r2SCAN predicts that SrPt5P3 (space group Cmcm) has a V/N of 17 Å3/atom.

r²SCAN+rVV10 gives CsW$_2$ReTe$_3$ (space group P2$_1$/m, No. 11) a K$_0$ of 32 GPa.

r2SCAN gives Nb$_2$MnFeSi$_2$ (space group P2$_1$/m, No. 11) a net spin moment of 0.0 μB per atom.

r²SCAN+rVV10 predicts that SrAgSeF (space group P4/nmm, No. 129) has a calculated minimum direct band gap of 1.56 eV.